Calculated properties

Compound & System & Method & Remark & Thermochemical threshold at 0 K [eV] \\
\hline
polar dissociation of an isolated SnH$_3$(SH) molecule to SnH$_3$⁺ and SH⁻ by electron impact & - & ωB97M-V//ωB97X-D3(BJ) & not checked against measurements & 8.39 \\
gas-phase DI process e⁻ + AlH(PH$_3$) → 2e⁻ + AlH⁺ + PH$_3$ & - & r²SCAN-D4//ωB97X-D3(BJ) & not checked against measurements & 8.38 \\
gas-phase dissociative electron attachment e⁻ + SnEtCl2 → SnCl2 + C2H5⁻ & - & PBE0-D3(BJ)//ωB97X-D3(BJ) & not checked against measurements & 1.27 \\
dissociative electron attachment to gas-phase CHFClI yielding CFClI⁻ + H & - & PBE0-D3(BJ)//ωB97X-D3(BJ) & not checked against measurements & 1.72 \\
electron-induced dipolar dissociation of gaseous Ta(CF$_3$)F$_4$ into F⁻ and rearranged Ta(CF$_3$)F$_3$⁺ & - & ωB97M-V//ωB97X-D3(BJ) & not checked against measurements & 9.30 \\
ionizing electron–V(SH) collision yielding SH⁺ + V + 2e in the gas phase & - & CCSD(T)//ωB97X-D3(BJ) & not checked against measurements; a ground state's spin is unsure & 13.40 \\
dissociative attachment process e + BF(NH$_3$) → F⁻ + B(NH$_3$) in the gas phase & - & ωB97M-V//ωB97X-D3(BJ) & not checked against measurements & 4.05 \\
gas-phase dissociative ionization e⁻ + 4-FC6H4NH2 → C6H4F (SMILES Fc1cc[c]cc1) + NH2⁺ + 2 e⁻ & parent molecule: 4-fluoroaniline & CCSD(T)//ωB97X-D3(BJ) & - & 15.52 \\
gas-phase dissociative electron attachment e⁻ + SiMeF3 → SiF3 + CH3⁻ & - & ωB97M-V//ωB97X-D3(BJ) & not checked against measurements & 4.39 \\
C⁺ + I⁻ ion-pair channel in gas-phase electron–CI collisions & - & PBE0-D3(BJ)//ωB97X-D3(BJ) & not checked against measurements & 11.41 \\
gas-phase dissociative ionization e⁻ + Ni(CO)2(NMe3) → Ni(CO)(NMe3) + CO⁺ + 2 e⁻ & - & ωB97M-V//ωB97X-D3(BJ) & not checked against measurements & 15.28 \\
gas-phase dissociative ionization e⁻ + PhCN → Ph⁺ + CN + 2 e⁻ & parent molecule: benzonitrile & ωB97M-V//ωB97X-D3(BJ) & - & 14.10 \\
gas-phase ion-pair formation e⁻ + SiF3(OEt) → SiF3⁻ + OEt⁺ (rearranged) + e⁻ & - & CCSD(T)//ωB97X-D3(BJ) & not checked against measurements & 9.42 \\
F⁻ formation from gas-phase SrF by electron attachment with loss of atomic Sr & - & B2GP-PLYP-D3(BJ)//ωB97X-D3(BJ) & not checked against measurements & 2.13 \\
gas-phase ion-pair dissociation e⁻ + TeHCl → TeCl⁺ + H⁻ + e⁻ & - & B2GP-PLYP-D3(BJ)//ωB97X-D3(BJ) & not checked against measurements & 10.78 \\
dissociative attachment process e + RuBr(CO)$_3$ → Br⁻ + Ru(CO)$_3$ in the gas phase & - & ωB97M-V//ωB97X-D3(BJ) & not checked against measurements & -0.12 \\
gas-phase dissociative electron attachment e⁻ + SiCl2(NHtBu) → SiCl2⁻ + NHtBu & - & r²SCAN-D4//ωB97X-D3(BJ) & not checked against measurements & 1.30 \\
process GeHBr$_2$(g) + e⁻ → GeBr$_2$(g) + H⁺(g) + 2e⁻ & - & ωB97M-V//ωB97X-D3(BJ) & not checked against measurements & 14.77 \\
gas-phase dissociative ionization e⁻ + ZnMe(SiH3) → Zn(SiH3)⁺ + CH3 + 2 e⁻ & - & PBE0-D3(BJ)//ωB97X-D3(BJ) & not checked against measurements & 9.81 \\
gas-phase dissociative electron attachment e⁻ + SiMe2(SH) → SiMe2⁻ + SH & - & CCSD(T)//ωB97X-D3(BJ) & not checked against measurements & 2.36 \\
gas-phase dissociative ionization e⁻ + Y(MeCp)2 → Y(MeCp) + MeCp⁺ + 2 e⁻ & - & ωB97M-V//ωB97X-D3(BJ) & not checked against measurements; a ground state's spin is unsure & 12.03 \\
process AsO$_2$H(g) + e⁻ → AsO$_2$(g) + H⁺(g) + 2e⁻ & - & ωB97M-V//ωB97X-D3(BJ) & not checked against measurements & 15.88 \\
gas-phase ion-pair formation e⁻ + AsH2(NHMe) → AsH2⁻ + NHMe⁺ (rearranged) + e⁻ & - & PBE0-D3(BJ)//ωB97X-D3(BJ) & not checked against measurements & 7.36 \\
gas-phase dissociative electron attachment e⁻ + HfF(NMe2)2 → Hf(NMe2)2⁻ + F & - & PBE0-D3(BJ)//ωB97X-D3(BJ) & not checked against measurements & 6.66 \\